Simulation summary

Bi5AgSe8 in F-43m was studied in G0W0 from r2SCAN (with r2SCAN's spin-orbit coupling added), where its calculated lowest direct energy gap at the G0W0 level including spin–orbit interaction equals 1.27 eV and its lowest direct bandgap relative to the fundamental bandgap (one-shot GW with spin-orbit interaction) equals 0.09 eV.